Crystal  Symmetry  Case  Theory  Result
ScTlSe2  P63/mmc  -  optB88-vdW  theoretical band gap 0.78 eV
Hf3Fe2Ni  P4/mmm, tetragonal  uniaxially strained by +3% along [100]  r2SCAN meta-GGA  average volume per atom 15.6 Å³/atom
Ag2SiS3  Cc, monoclinic  uniaxially strained by -2% along [010]  AM05  average volume per atom 20.8 Å³/atom
IrAgCu2  Pmm2, orthorhombic  -  r2SCAN meta-GGA  average volume per atom 13.8 Å³/atom
BaMnNiSbAs  C2221, orthorhombic  -  DFT-LDA  magnetic moment 0.61 Bohr magnetons per atom
TiMo3N4  P-6m2  -  DFT-LDA  theoretical band gap 0.00 eV
Mg4AgPt3Sb4  P-43m  -  PET-OMAD-S (machine-learned potential)  transverse sound velocity vt of the polycrystalline aggregate 1.911 km/s; Debye temperature from elastic constants 231.2 K
FeCu4S4  I-42m, tetragonal  at 3 gigapascals  r2SCAN meta-GGA  lowest optical phonon frequency at Γ (imaginary shown as negative) 81.02 cm⁻¹
Ga4In2N2SbAs3  P1, triclinic  -  DFT (PBEsol)  transverse sound velocity vt of the polycrystalline aggregate 2.626 km/s; Debye temperature from elastic constants 317.6 K
Pb4Se2TeS  Cm, monoclinic  -  r2SCAN meta-GGA  average volume per atom 30.0 Å³/atom
CsRbLi2Hg2S4  Cmm2, orthorhombic  -  PET-MAD-S 1.6 (machine-learned potential)  modulus of rigidity (Hill average) 9.41 GPa; isotropic Young's modulus in the Voigt–Reuss–Hill (VRH) scheme 24.50 GPa; Voigt-Reuss-Hill Poisson ratio ν_VRH 0.302; longitudinal sound speed in the polycrystalline material 2.660 km/s; transverse sound velocity vt of the polycrystalline aggregate 1.416 km/s; Debye temperature from elastic constants 157.1 K
Y2InAlS6  R3, rhombohedral  -  r2SCAN meta-GGA  D_calc 3.799 g/cm³; mean nearest-neighbor separation 2.517 Å; unit-cell edge length a 6.659 Å; c 17.48 Å; average In-site bond length (6 nearest neighbors) 2.667 Å